First-principles data

## CuNiPdSi₃Y₃ [P6̄], +2.4% (0001) biaxial strain
r2SCAN meta-GGA results
V/N: 18 Å³/atom

## Cu-Au-Ag-Zn compound Cu₃AuAg₂Zn₈ [Pm], external pressure of 2.5 GPa
DFT (PBEsol) results
remark: doubtful: the cell's symmetry or starting geometry may have kept it from a lower structure
V/N: 14 Å³/atom

## Cd3MgS2Te2 [Pmm2]
r2SCAN meta-GGA results
V/N: 29 Å³/atom

## CoPSe [P2₁/c], +1.2% (100) biaxial strain
PET-OMat-S (machine-learned potential) results
V/N: 15 Å³/atom